tetragonal ScTi2InN (P4/mmm)
functional: r²SCAN
elastic constant (C11): 239 GPa
elastic constant (C12): 132 GPa
elastic constant (C13): 59.3 GPa
elastic constant (C33): 248 GPa
elastic constant (C44): 71.2 GPa
elastic constant (C66): 91.4 GPa

monoclinic C20H12CuN2O4 (P2_1/c)
functional: r2SCAN+rVV10
energy above hull: 228 meV/atom
cohesive energy: 5.48 eV/atom
density: 1.58 g/cm³

trigonal SrAgMnCl6 (P-31c)
functional: r2SCAN+U+rVV10
electrons per atom (filled shells, Ag 4d): 9.7
band centre from the Fermi level (filled shells, Ag 4d): -2.59 eV
electrons per atom (filled shells, Mn 3d): 5.1
band centre from the Fermi level (filled shells, Mn 3d): -3.66 eV
electrons per atom (filled shells, Cl 3p): 5.6
band centre from the Fermi level (filled shells, Cl 3p): -2.47 eV

orthorhombic GdNiAl4 (Cmcm)
functional: r²SCAN
shear modulus: 66.0 GPa
Young's modulus: 162 GPa
Poisson ratio: 0.22
density: 5.22 g/cm³
hydrostatic bulk modulus: 97.0 GPa
universal anisotropy index: 0.28